Simulation summary

| Compound | Symmetry | Case | measured | Theory | Remark | Result |
|---|---|---|---|---|---|---|
| BaPdIn4 | Cmcm | - | - | DFT (r2SCAN) | - | formation energy -0.56 eV/atom |
| MnBe3 | P-4m2 | - | - | DFT (r2SCAN) | - | volume 8.9 Å³/atom |
| intermetallic VZn2 | P6/mmm | - | - | r2SCAN+D4 | - | calculated band gap 0.00 eV |
| GeRu2O7 | C222_1 | - | - | r2SCAN+rVV10 | - | density 6.38 g/cm³; cohesive energy 5.06 eV/atom |
| YNiZn4 | P63/mmc | - | - | DFT (r2SCAN) | - | volume 15.7 Å³/atom |
| CuAsF5 | P-1 | - | - | r2SCAN+rVV10 | - | formation energy -2.04 eV/atom |
| calcium gallium tin nitride Ca2GaSnN3 | P2_1/c | - | - | DFT (r2SCAN) | - | volume 14.9 Å³/atom |
| Cr6NiMgLi6O14 | R-3 | - | - | r2SCAN+U | - | density 4.46 g/cm³; energy above competing phases 13 meV/atom |
| barium copper iron fluoride BaCuFeF6 | R-3m | - | - | r2SCAN+U | the magnetic order is undecided | largest atomic moment 4.06 μB; magnetisation 0.40 T; lead of parallel spins over the best other order 1 meV per magnetic atom |
| NiAs-type MnO | P63/mmc | - | MnO (Fm-3m): cohesive energy = 219 kcal/mol (six-coordinate structure); MnO (rocksalt, Fm-3m): density = 5.45 g/cm³ | r2SCAN+rVV10 | - | density 5.52 g/cm³; energy above competing phases 106 meV/atom; cohesive energy 4.98 eV/atom |
| cobalt manganese nitride Co3MnN4 | P-43m | - | - | DFT (r2SCAN) | - | bulk modulus 215 GPa |
| titanium tantalum nitride Ti2TaN2 | Cmc2_1 | - | - | DFT (r2SCAN) | - | formation energy -1.54 eV/atom |
| nickel gallium germanide Ni3Ga2Ge | Immm | - | - | DFT (r2SCAN) | - | volume 13.8 Å³/atom |
| gadolinium scandium oxide GdSc3O6 | Ibca | - | - | DFT (r2SCAN) | - | volume 12.8 Å³/atom |
| thallium iron telluride TlFeTe2 | C2/m | - | - | r2SCAN+rVV10 | - | magnetic moment 0.00 μB/atom |
| vanadium cobalt palladium telluride VCoPd5Te2 | I4mm | double counting: fixed, bands: pbesol, kelvin: 600 | - | PBEsol+DMFT at 600 K with a fixed double counting, paramagnetic | - | paramagnet's gap by DMFT 0.0 eV; mass enhancement by DMFT 1.80; electronic heat capacity coefficient γ by DMFT, per formula unit 23.7 mJ/(mol K²); paramagnet's largest lasting local moment along one axis by DMFT 1.00 μB; largest instantaneous local moment along one axis by DMFT 2.17 μB |
| Ba5Pb2Te4 | R-3m | - | - | optB86b-vdW | - | volume 41.0 Å³/atom |
| intermetallic MnPdGa | P6_3/mmc | - | - | DFT (r2SCAN) | - | shear modulus 48 GPa; Young's modulus 129 GPa |
| ZrAs2O5 | P2/c | - | - | r2SCAN+rVV10 | - | volume 14.0 Å³/atom |
| zirconium chromium germanide ZrCrGe | Pnma | - | - | DFT (r2SCAN) | - | formation energy -0.58 eV/atom |
| HfTi2 | P6/mmm | (11-21) surface | - | DFT (r2SCAN) | - | work function 3.45 eV |
| lanthanum aluminum silicide LaAl2Si2 | I4/mmm | - | - | DFT (r2SCAN) | - | calculated band gap 0.00 eV |
| intermetallic Sr9Ni2Pd19 | P-3m1 | - | - | DFT (r2SCAN) | - | shear modulus 35 GPa; Young's modulus 93 GPa |
| vanadium manganese germanide V7Mn8Ge | Pm-3m | double counting: fixed, bands: pbesol, kelvin: 600 | - | PBEsol+DMFT at 600 K with a fixed double counting, paramagnetic | - | paramagnet's gap by DMFT 0.0 eV; mass enhancement by DMFT 1.49; electronic heat capacity coefficient γ by DMFT, per formula unit 42.4 mJ/(mol K²); paramagnet's largest lasting local moment along one axis by DMFT 0.34 μB; largest instantaneous local moment along one axis by DMFT 2.06 μB |